Simulation summary

At the transition-state theory on ωB97M-V//r2SCAN+rVV10 with a CCSD(T) cluster correction level, the reaction Si-H* + GaMe3 → Si-GaMe2* + CH4 (ligand exchange on a hydrogen-ended surface) on Si₀.₅Ge₀.₅(100)(2×1)-H with all dimer atoms singly H-terminated (lateral cell area of 1.22 nm²) (remark: not checked against measurements; one random arrangement of the alloy) shows a log10 r (r in s⁻¹ per free site), from the gas phase at 1 Torr and 100 °C of -11.2, a log10 r (r in s⁻¹ per free site), from the gas phase at 1 Torr and 200 °C of -8.8, a log10 r (r in s⁻¹ per free site), from the gas phase at 1 Torr and 300 °C of -7.3, a log10 r (r in s⁻¹ per free site), from the gas phase at 1 Torr and 400 °C of -6.1, a log10(k/s⁻¹) from the adsorbed state at 100 °C of -5.5 and a log10(k/s⁻¹) from the adsorbed state at 200 °C of -1.7. At the transition-state theory on HSE06-D3(BJ)//r2SCAN+rVV10 with a ωB97M-V cluster correction level, the etch step (*Si)2SiF2 + HF(g) → (*Si)SiF3 + *SiH (HF breaking the Si-Si back bond; once the site has reacted with 1 F2) on Si(111) terminated with one F per outermost Si atom (A = 1.15 nm² per surface cell) (remark: r2SCAN+rVV10 missed its lab check on barriers; an adsorbed atom starts beneath the surface) shows a log10 r (r in s⁻¹ per free site) from the gas phase at 1 Torr, 25 °C of -18.0, a log10 r (r in s⁻¹ per free site) from the gas phase at 1 Torr, 250 °C of -9.2, a log10 r (r in s⁻¹ per free site) from the gas phase at 1 Torr, 600 °C of -4.4 and a log10(k/s⁻¹) from the adsorbed state at 25 °C of -10.7. According to transition-state theory on rev-vdW-DF2//r2SCAN+rVV10, the etch step (*O)SiF3 + HCl(g) → *OH + SiClF3(g) (HCl breaking the last Si-O back bond; once the site has reacted with 1 HF) on fluorine-terminated (0001) surface of α-quartz SiO₂ (9.7 F atoms per nm²) (1.44 nm² slab model) (remark: r2SCAN+rVV10 missed its lab check on barriers; a higher saddle may lie on the way) has a log₁₀ of the barrier-crossing rate (s⁻¹ per free site) from the gas phase at 25 °C and 1 Torr of -21.2, a log₁₀ of the barrier-crossing rate (s⁻¹ per free site) from the gas phase at 250 °C and 1 Torr of -11.4, a log₁₀ of the barrier-crossing rate (s⁻¹ per free site) from the gas phase at 600 °C and 1 Torr of -6.0, a log10(k/s⁻¹) for barrier crossing from the adsorbed state at 25 °C of -14.8 and a log10(k/s⁻¹) for barrier crossing from the adsorbed state at 250 °C of -4.1.